First-principles data

| formula | space group | case | method | calculated band gap [eV] |
|---|---|---|---|---|
| SOI2 | P21/m | with the lattice vectors of SOBr2 | HSE06+D3(BJ) | 1.5 |